Calculated properties

- ZrPCl [P3m1, No. 156], selenium incorporated on the chlorine sublattice (SeCl), +2.4% (0001) epitaxial strain, dopant fraction 1/9: MACE-MPA-0 (machine-learned potential) (remark: doubtful: it includes the strain energy of another functional's geometry) substitution energy 1.08 eV
- AlGa2ScN4 [P-42m, No. 111], silicon incorporated on the gallium sublattice (SiGa), sublattice concentration 1/8: GGA-PBEsol substitution energy -0.14 eV
- HgCs2F4 [I4/mmm, No. 139], sulfur incorporated on the fluorine sublattice (SF) (next to 1 Hg), ε_biaxial = -1.5%, strain plane (001) in the ordered-cell basis, doping level 1/20: r²SCAN (remark: doubtful: it includes the strain energy of another functional's geometry) substitution energy 4.75 eV
- Heusler SnCo2V, lead incorporated on the tin sublattice (Pb_Sn), sublattice concentration 1/8: PET-OMat-S (machine-learned potential) substitution energy 1.52 eV
- moissanite-6H (SiC), gallium incorporated on the silicon sublattice (GaSi) (site 3 of 3), sublattice concentration 1/24: DFT-LDA (remark: doubtful: it includes the strain energy of another functional's geometry) substitution energy 2.57 eV
- MoWTa2C4 [C2, No. 5], phosphorus incorporated on the carbon sublattice (PC) (next to 2 Mo, 3 Ta and 1 W), sublattice concentration 1/12: PET-OMAD-S (machine-learned potential) substitution energy -0.04 eV
- SnPb2Se2Te [C2/m], Al substituting for Sn, 1 in 5: PET-MAD-S 1.6 (machine-learned potential) substitution energy -0.06 eV
- VCu3Se4 [P-43m, No. 215], phosphorus incorporated on the selenium sublattice (P_Se), sublattice concentration 1/16: GGA-PBEsol substitution energy 1.23 eV
- ZnMgO2 [R-3m, No. 166], nitrogen incorporated on the oxygen sublattice (NO), biaxial ε∥ = +2.4% in (0001) ({111} in cubic indices), 1/14 substitution: GGA-PBEsol substitution energy 5.01 eV
- TiZrHf2O8 [C222, No. 21], sulfur incorporated on the oxygen sublattice (SO) (next to 1 Hf, 1 Ti and 1 Zr), sublattice concentration 1/32: RPBE (remark: doubtful: it includes the strain energy of another functional's geometry) substitution energy 3.98 eV
- In3Ga2As5 [Cm, No. 8], germanium incorporated on the indium sublattice (GeIn) (site 3 of 3), sublattice concentration 1/9: DFT-LDA (remark: doubtful: it includes the strain energy of another functional's geometry) substitution energy 0.68 eV
- SnGe [P63mc], P substituting for Ge, 1 in 18: r²SCAN (remark: doubtful) substitution energy 0.36 eV
- Sn2GeSiO8 [Cmmm, No. 65], indium incorporated on the tin sublattice (InSn), sublattice concentration 1/4: r²SCAN (remark: doubtful) substitution energy 2.16 eV
- Ga2In2SSe3 [P3m1, No. 156], zinc incorporated on the gallium sublattice (ZnGa) (site 2 of 2), sublattice concentration 1/8: SevenNet-l3i5+D3(BJ) (machine-learned potential) substitution energy 0.44 eV
- GeSi5N8 [I-4, No. 82], oxygen incorporated on the nitrogen sublattice (ON) (next to 1 Ge and 2 Si), sublattice concentration 1/16: GGA-PBEsol substitution energy -0.19 eV
- FeCrO3 [R32, No. 155], titanium incorporated on the chromium sublattice (TiCr), sublattice concentration 1/8: GGA-PBEsol substitution energy -3.11 eV
- MoSi2-type Pd2Hf, gold incorporated on the palladium sublattice (AuPd), sublattice concentration 1/18: MACE-MPA-0 (machine-learned potential) substitution energy -0.01 eV
- Ga4Mn [R-3m, No. 166], tin incorporated on the gallium sublattice (SnGa), sublattice concentration 1/24: GGA-PBEsol substitution energy 0.63 eV
- ZrSnSe4 [P2/m], Bi substituting for Se (next to 2 Sn and 1 Zr), 1 in 16: DFT-LDA (remark: doubtful: it includes the strain energy of another functional's geometry) substitution energy 1.15 eV
- Ga6AsSb5 [Pmm2, No. 25], zinc incorporated on the gallium sublattice (ZnGa) (site 1 of 4), sublattice concentration 1/12: GGA-PBEsol substitution energy 0.36 eV
- PdAs2 [C2/c, No. 15], gold incorporated on the palladium sublattice (AuPd), sublattice concentration 1/18: PET-MAD-S 1.6 (machine-learned potential) substitution energy 0.55 eV
- Hf3Zr3C2N2 [P1], S substituting for N (next to 4 Hf and 2 Zr), 1 in 6: PET-OMat-S (machine-learned potential) substitution energy 1.44 eV
- GeSi5 [C2/m, No. 12], bismuth incorporated on the germanium sublattice (BiGe), sublattice concentration 1/6: SCAN (remark: doubtful: it includes the strain energy of another functional's geometry) substitution energy 1.68 eV
- WGeSi [Cmcm, No. 63], tin incorporated on the silicon sublattice (SnSi), sublattice concentration 1/12: vdW-DF-cx (remark: doubtful: it includes the strain energy of another functional's geometry) substitution energy 1.77 eV